ferroelectric o-phase (Pca21) Hf₀.₅Zr₀.₅O₂ (001) layer between two grounded Mo (110) contacts, bcc molybdenum constrained to the film's in-plane cell, ordered alloy 8 cationic layers thick, one domain, sharp interfaces, 1/2 surplus hydrogen per outer-layer cation on the top-electrode side, polarization defined against cubic fluorite and pointing to that side
functional: PBEsol with a finer k-mesh on r2SCAN+rVV10 geometries
remark: not checked against measurements; includes any change in the interface's reconstruction
energy change from the stoichiometric interface (relative to H2 at 0 K, uncorrected): -0.77 eV per H added

R3m-structured InGaZnO₄ with 7.7×10²⁰ Nb atoms per cubic centimeter in place of 6.25% of its Zn atoms, layered Ga/Zn ordering, periodically repeated neutral impurities, r2SCAN lattice of the pure host crystal, spin-orbit coupling not included
functional: DFT-r2SCAN
remark: not checked against measurements
computed undoped host band gap: 1.746 eV

4H-SiC (P63mc), Sn on C's site, 4H polytype, hexagonal (h) C site, charge +1, 1 unpaired electron, no free-carrier scattering, 1e20 defects/cm³, averaged over directions
functional: HSE06 (partly with r2SCAN force constants) + T-matrix and Boltzmann transport
remark: the same calculation in r2SCAN missed its lab check on dopants that give free carriers; the defect's scattering is probably a little low; leaves out scattering by the defect's spin or reorientation; rough, as its electronic state depends on the k-points
κph at 300 K for a 20 nm phonon-boundary scattering length: 22.4 W/m·K
κph at 300 K for a 100 nm phonon-boundary scattering length: 41.8 W/m·K
κph at 300 K for a 1000 nm phonon-boundary scattering length: 61.7 W/m·K

CH3C(CH2)NH2 adsorbed on Ni/Si-terminated NiSi(111)
functional: optB88-vdW//rev-vdW-DF2
remark: the same calculation in rev-vdW-DF2 missed its lab check
energy of adsorption (negative = exothermic): -2.27 eV
formation energy relative to CH₄(g), NH₃(g) and H₂(g): 0.94 eV

amorphous In-Ga-Zn oxide (In:Ga:Zn = 1:3:2), In atom (bonded to 5 O; 2.68 Å from the defect) at interstitial H (charge +1; as a hydroxyl; nearest metals Ga at 2.3 Å, Zn at 2.7 Å, In at 2.7 Å, Ga at 2.9 Å and In at 2.9 Å)
functional: HSE06 on r2SCAN geometries
remark: such values missed their lab check, which had only other elements; a learned potential made the glass
quadrupole coupling constant C_Q of ¹¹⁵In: 315 MHz

clean monoclinic HfO₂(1̄11), ordered monolayer of the thiol C6H5F9S (R-SH → RS* + H*, R = 1H,1H,2H,2H-perfluorohexyl, H* on a surface anion), surface density 2.29 molecules per nm², 1 in each cell
functional: optB88-vdW on rev-vdW-DF2 geometries
remark: this kind of calculation missed its lab check; such changes were mostly too negative
work function change upon coating (vacuum level shift, no band bending): -0.52 eV

a-InGaZnO (In:Ga:Zn = 4:1:1), In atom (bonded to 5 O; 3.63 Å from the defect) at an O vacancy holding one H (charge -1; as H on metal; the missing O was bonded to 3 In and 1 Ga; nearest metals In at 1.6 Å, In at 1.7 Å, In at 2.5 Å, In at 3.3 Å and In at 3.4 Å)
functional: DFT-r2SCAN
remark: such values missed their lab check, which had only other elements; a learned potential made the glass; it may ionize in a larger cell; metals trap two of the electrons, and in HSE06 such forms are almost never as stable as charge +1
quadrupole coupling constant C_Q of ¹¹⁵In: -178 MHz
ηQ: 0.51

reaction Ti(N(CH3)2)3Cp(g) + 4 Al(CH3)3(g) + 9/2 H2(g) → Al3Ti(s) + AlCp(g) + 3 CH3NCH2(g) + 12 CH4(g)
functional: ωB97M-V with measured sublimation enthalpies and rev-vdW-DF2's formation energy of the solid
remark: this method missed its lab check
ΔrH(298 K): -2.82 eV

gaseous MoO(acac), name: (acetylacetonato)oxomolybdenum
functional: ωB97X-D3(BJ)
remark: a ground state's spin is unsure
Hirshfeld charge on Mo: 0.62 e
Hirshfeld charge on the terminal O atom bonded to the central Mo: -0.40 e
Hirshfeld charge on the acac ligand: -0.23 e
Hirshfeld spin population on the Mo atom: 1.03
Hirshfeld spin population on the terminal O atom bonded to the central Mo: -0.02
Hirshfeld spin population on the acetylacetonato ligand: -0.01

Al₂O₃ (R3̄c), corundum prototype, [101̄1] tensile test, uniaxial stress state
functional: DFT-r2SCAN
true stress in tension at 13.9% strain: 31.8 GPa
true stress in tension at 15% strain: 31.5 GPa
true stress in tension at 16.2% strain: 31.0 GPa
true stress in tension at 17.5% strain: 29.7 GPa

Ta (Im3̄m), substitutional Sn on the Ta site at the 1/2⟨111⟩ screw dislocation, dislocation with b = 1/2⟨111⟩ lying along ⟨111⟩, defect–image distance 8.5 Å along the line
functional: DFT-PBEsol
remark: the same calculation in r2SCAN missed its lab check
dislocation binding energy Eb (Eb > 0 means attraction): 0.12 eV

5-atom molybdenum cluster on the (0001) surface of titanium, adsorbed without reacting with the surface
functional: r2SCAN+rVV10
remark: this method missed its lab check; the slab's magnetism may be an artefact
energy of the heaped or upright form less the flat-lying form: 0.76 eV

Si-N cleavage reaction in the SiN_x wet etch by aqueous HF (model cluster Si(NH₂)₃-NHSi(NH₂)₃), 3 additional explicit H₂O, etchant at 1 mol L⁻¹, associative reaction path
functional: PBE0-D3(BJ)/SMD//B3LYP-D4
remark: this method missed its lab check; the change with temperature is unreliable; probably overstates the barrier, as another protonated group would leave first; ωB97M-V's Si-N barriers are far below those from measured etch rates
common logarithm of the transition-state theory (TST) rate per bond per second in 1 molar etchant at 80 °C: 5.4

electron ionization of gaseous HfCl(NH₂) with neutral loss of HfCl to leave NH₂⁺ and 2 free electrons
functional: r2SCAN-D4//ωB97X-D3(BJ)
remark: not checked against measurements; the spin-orbit correction may lower a closed shell slightly too much
thermochemical reaction threshold ΔE(0 K): 15.63 eV

Ta solute at the Σ5(210)[001] STGB in fcc Rh, 1 solute atom per 0.81 nm²
functional: DFT-PBEsol
remark: only its sign in r2SCAN was checked against measurements
free-surface minus interface segregation energy per solute atom (Rice-Wang, negative = embrittling), with the most stable site on either fracture surface: -0.19 eV

GaN, Li dopant on a Ga site (LiGa), M_tot = 1 μ_B at q = -1, M_tot = 0 μ_B at q = -2
functional: DFT-HSE06
remark: the carrier changes its orbital on the way; such barriers missed their lab check, and real ones can be far lower
electron capture barrier Eb (classical, CCD, initial charge state q = -1): 0.47 eV
activation barrier for capture of an electron at charge -1, Marcus model: 0.69 eV
Marcus-theory energy barrier to hole capture, initial charge -2: 0.09 eV